Computed values

* monolayer 1T-PtS2: r2SCAN+rVV10 (remark: a thin slab's edges, which may be those of its other face) valence band maximum relative to the vacuum level -6.68 eV, conduction band minimum relative to the vacuum level -4.60 eV